Task: estimate the ωB97M-V/SMD//B3LYP-D4 with no outer waters result for [Co(C₆H₆O₇)(H₂O)₃](aq) (octahedral, quartet, ligand bound by 1 alcohol OH and 2 carboxyl O, protonated at carboxyl O and coordinated alcohol O; ligand, in any protonation state: citrate).
Answer: Co–O(carboxy) WBI 0.20, Wiberg bond order from Co to the ligand's alcohol OH 0.14, min. Co–O(aqua) Wiberg bond order (WBO) 0.14 and maximum Co–OH₂ Wiberg bond index 0.15

Q: What does ωB97M-V/SMD//B3LYP-D4 with no outer waters give for [Co(C₆H₅O₇)(H₂O)₃]− in water (octahedral, quartet, ligand bound by 1 alcohol OH and 2 carboxyl O, protonated at coordinated alcohol O; ligand, in any protonation state: citrate)?
A: The Co–O(carboxy) WBI is 0.20, the Wiberg bond order from Co to the ligand's alcohol OH is 0.15, the min. Co–O(aqua) Wiberg bond order (WBO) is 0.14 and the maximum Co–OH₂ Wiberg bond index is 0.15.